Calculated properties

Within DFT (r2SCAN), Sr3NiCu3 (space group C2/m, #12) is found to have a V/N of 24.9 Å³/atom.